Simulation summary

Formula & Space group & Theory & Energy at which direct absorption first reaches 1 per micrometre [eV] & Calculated onset energy in excess of the band gap Eg [eV] & Energy at which direct absorption first reaches 10 per micrometre [eV] & Direct absorption coefficient at 589 nm [per μm] & Maximum theoretical PV efficiency for a 0.5-micrometer-thick absorber (direct absorption only) [%] \\
\hline
SnTaF7 & P21/m, monoclinic & r2SCAN shifted to the HSE06 gap & 5.62 & 0.05 & 5.68 & 0.00 & 0.0 \\